Computed values

r²SCAN+rVV10 gives recoil-free γ-ray resonance absorption by osmium-189 in RbAgOsCl₆ (space group P1) a mean isomer shift δ (vs. ¹⁸⁹Ir source) of 1.02 mm/s.

r²SCAN gives recoil-free γ-ray resonance absorption by osmium-189 in NdOs₂ Laves phase a mean isomer shift δ (vs. ¹⁸⁹Ir source) of -1.35 mm/s.

r²SCAN predicts that recoil-free γ-ray resonance absorption by osmium-189 in hexagonal Laves phase YOs₂ has a mean isomer shift δ (vs. ¹⁸⁹Ir source) of -1.38 mm/s.

r²SCAN gives recoil-free γ-ray resonance absorption by osmium-189 in CaOs₄Si₂ (space group Cmmm) a mean isomer shift δ (vs. ¹⁸⁹Ir source) of -0.39 mm/s.